DFT results

crystal  space group  theory  remark  electron effective mass [mₑ]
Al₂GaIn₂N₅  I4̄m2  optB86b-vdW  -  0.14
O₈Se₃Te  Ama2  PBEsol+D3(BJ)  -  0.68
Ag₂SrTe₂  P3̄m1  PBEsol+SOC  -  0.08
HfZr2N4  Cm  PBEsol  -  0.67
C₅P₄  R3c  r²SCAN  -  2.36
MgCuAgSiSe4  I-4  PBEsol  -  0.11
HgMgTe₂  Cm  PBEsol  -  0.07
LiYBr4  C2/m  rVV10  doubtful  0.98
BiLi₂Te₄Y  P2/m  rev-vdW-DF2  doubtful  0.24
In₂S₂Se  Cc  PBEsol  -  0.15
BrCClN₂Sr₂  Cm  rSCAN  -  0.46
GeO₈SiSn₂  Cmm2  r²SCAN  -  0.26
CdMg₄Te₅  I4̄m2  PBEsol  -  0.15
As₃Ca₄Cs  P4/mmm  TPSS  -  0.37
AlIn₂N₄Sc  Cmmm  PBEsol  -  0.16
MgZn2SSe2  Cmc21  vdW-DF2  -  0.14